SrRuCuSi₂ (space group No. 119) by PET-OMat-S (machine-learned potential) → formation energy -0.43 eV/atom
Cu₄TiTeS₃ (space group No. 8) by PET-OMAD-S (machine-learned potential) → bulk modulus 78 GPa